Mg3CoF8 in C2/m
functional: r2SCAN
cell length a: 9.236 angstrom
b-axis length: 6.139 angstrom
cell parameter along the c axis: 4.631 angstrom
density ρ: 3.590 g cm⁻³
mean NN distance: 1.978 angstrom
conventional-cell β: 90.03 degrees

Pb2CdS3(100) surface in Imm2, 10.6 Å film
functional: rev-vdW-DF2
calculated Eg^dir: 0.492 eV

CaZnAl, (100)-oriented film, about 9 Å thick (on the ordered crystal's own axes)
functional: PBEsol
E_vac − EF: 3.72 eV

MgInSnBi(110) surface in P4mm, 9.7 Å film
functional: r2SCAN+SOC
remark: doubtful: the cells may differ in a second way, such as a distortion that only some of them made, so their differences needn't come from the stated change
E_vac − EF: 4.09 eV